| formula | symmetry | functional | HSE06 band gap change under 1% in-plane tensile strain [meV] |
|---|---|---|---|
| Tl2Hf3Se4Br6 | P-3 | HSE06, on r2SCAN+rVV10's cells | 149 |